Simulation summary

Within DFT-PBEsol, fcc Cu Σ3(111)[11̄0] symmetrical tilt grain boundary with Mo solute (one solute per 0.66 nm² of boundary area) (remark: the same calculation in r2SCAN missed its lab check) is found to have a segregation energy from a substitutional site in bulk Cu (negative if bound) (most stable site) of -0.02 eV.